{"compound": "Mn2CoO3", "space_group": "Immm", "system": "-2.4% biaxial strain in the (001) plane", "method": "PBEsol", "unit-cell parameter a [Å]": 2.965, "unit-cell parameter b [Å]": 4.186, "c-axis length [Å]": 9.196, "density [g/cc]": 6.307, "mean nearest-neighbor separation [Å]": 2.094, "distance from manganese to the closest atom in its first coordination shell [Å]": 2.095}
{"compound": "monoclinic IrSi4Ti3", "space_group": "Pm", "system": "uniaxial strain ∥ [001]: -3%, transverse dimensions constant", "method": "PET-OMat-S (machine-learned potential)", "E_strain [meV/atom]": 8.309, "stress along the uniaxial loading direction (positive for tension) [GPa]": -6.379}
{"compound": "hexagonal N5Nb3Ti2", "space_group": "P-6m2", "system": "ε_biax = +1.6% in the (0001) plane", "method": "LDA", "unit-cell parameter a [Å]": 2.943, "c-axis length [Å]": 13.75, "density [g/cc]": 7.154, "mean nearest-neighbor separation [Å]": 2.177, "distance from titanium to the closest atom in its first coordination shell [Å]": 2.143, "maximum first-shell bond length around titanium [Å]": 2.182}
{"compound": "monoclinic O7ScSi2Y", "space_group": "C2", "method": "r2SCAN", "remark": "without LO-TO splitting", "highest optical phonon frequency at Γ [cm-1]": 1066}
{"compound": "orthorhombic ordered NbAs0.5P0.5", "space_group": "Imm2", "system": "ε_biax = +2% in the (100) plane", "method": "PBEsol", "remark": "doubtful: the k-mesh, or the interpolation on it, may be too coarse", "avg. Fermi velocity vF [10⁵ m/s]": 3.493}
{"compound": "trigonal AuCu5I6", "space_group": "P3m1", "method": "LDA", "E_f [eV per atom]": -0.3}
{"compound": "tetragonal ordered SrHf0.5Ti0.5O3", "space_group": "P4/mmm", "method": "PBEsol", "unit-cell parameter a [Å]": 4.015, "c-axis length [Å]": 7.962, "density [g/cc]": 6.438, "mean nearest-neighbor separation [Å]": 2.130, "distance from titanium to the closest atom in its first coordination shell [Å]": 1.913, "maximum first-shell bond length around titanium [Å]": 2.008}
{"compound": "monoclinic CdO4Sn3", "space_group": "C2/m", "method": "vdW-DF-C09", "calculated smallest direct gap [eV]": 0.988}